Calculated properties

Task: estimate the PBEsol result for M-type TaLuO$_4$.
Answer: theoretical density 9.882 g/cm³, average nearest-neighbor distance ⟨d$_{NN}$⟩ 1.960 angstrom, lattice parameter a 6.883 angstrom, unit-cell parameter b 10.80 angstrom, unit-cell parameter c 5.017 angstrom and ∠(a, c) of the conventional cell 130.8 degrees
Measurements on TaLuO4 (phase not stated) find a density of 9.75 g/cm³.